According to r2SCAN meta-GGA, tetragonal ordered Sc<sub>0.5</sub>In<sub>0.5</sub>N (space group P-4m2) has a theoretical widest gap near the Fermi level of 1.621 eV and a theoretical gap between filled and empty levels of 1.621 eV.

At the DFT (PBEsol) level, rhodium-site lutetium (Lu<sub>Rh</sub>) in tetragonal Ti<sub>2</sub>Rh (space group I4/mmm) (1 in every 9 substituted) shows a substitution energy of 3.58 eV.

At the DFT (PBEsol) level, the (010) surface of Ca2AlSi (space group Amm2) (6.6 Å film) shows a surface energy of 0.98 J/m².

At the HSE06 hybrid DFT level, the (11-20) surface of RuRhCoAl (space group P3m1) (4.1 Å film) shows a density of states within about 0.2 eV of the Fermi level of 0.273 states/eV per atom, a spin polarisation near the Fermi level of 45.25 % and a largest spin moment on one atom of 2.329 μB.